Simulation summary

| Crystal | Symmetry | Case | Method | Remark | Result |
|---|---|---|---|---|---|
| BaMg₂AgSi | I4mm, #107 | +1% isotropic strain within the (001) plane | DFT (PBEsol) | - | total energy per atom referenced to zero strain 0.992 meV/atom; average in-plane stress (tensile positive) 0.694 GPa |
| PtI₂Br | C2/c, #15 | under biaxial strain of +2% in the (001) plane, other dimensions fixed | r2SCAN meta-GGA | - | total energy per atom referenced to zero strain 1.958 meV/atom; average in-plane stress (tensile positive) 0.473 GPa |
| Hf₄SnS₄Se₆ | P3m1, #156 | +1% [11̄00] uniaxial strain | r2SCAN+rVV10 | - | total energy per atom referenced to zero strain 0.902 meV/atom; applied uniaxial stress (σ > 0 for tension) 1.255 GPa |
| CdMnS2 | Cm | +1% biaxial strain in the (100) plane | MACE-MPA-0 (machine-learned potential) | - | total energy per atom referenced to zero strain 1.181 meV/atom; average in-plane stress (tensile positive) 0.778 GPa |
| baddeleyite-type titanium dioxide | - | +3% [010] uniaxial strain, lateral dimensions fixed | DFT (PBEsol) | - | total energy per atom referenced to zero strain 9.557 meV/atom; applied uniaxial stress (σ > 0 for tension) 10.70 GPa |
| Sc3S2 | R-3m | -3% biaxial strain in the (10-10) plane | r2SCAN meta-GGA | - | total energy per atom referenced to zero strain 21.45 meV/atom; average in-plane stress (tensile positive) -5.785 GPa |
| Ag2HgGeSe4 | Pmn21 | +1% biaxial strain in the (001) plane | PET-OMat-S (machine-learned potential) | - | total energy per atom referenced to zero strain 1.213 meV/atom; average in-plane stress (tensile positive) 0.706 GPa |
| nickel germanide | P2₁3, #198 | -2% [111] uniaxial strain | PET-MAD-S 1.6 (machine-learned potential) | - | total energy per atom referenced to zero strain 1.635 meV/atom; applied uniaxial stress (σ > 0 for tension) -1.934 GPa |
| HgP2 | P63/mmc | +3% biaxial strain in the (0001) plane, other dimensions held | r2SCAN+D3(BJ) | doubtful: two programs disagree under rev-vdW-DF2 | total energy per atom referenced to zero strain 16.82 meV/atom |
| BaCF | C2/m, #12 | +1.5% [100]/[010] shear strain | N12 | - | total energy per atom referenced to zero strain 0.301 meV/atom; stress in shear 0.326 GPa |
| lithium metasilicate | Cmc2₁, #36 | +3.6% [010] uniaxial strain | PET-MAD-S 1.6+D3(BJ) (machine-learned potential) | - | total energy per atom referenced to zero strain 4.684 meV/atom; applied uniaxial stress (σ > 0 for tension) 4.303 GPa |
| ErTiSi | P4/nmm, #129 | under biaxial strain of +2.4% in the (110) plane, other dimensions fixed | MACE-MPA-0 (machine-learned potential) | - | total energy per atom referenced to zero strain 17.89 meV/atom; average in-plane stress (tensile positive) 5.540 GPa |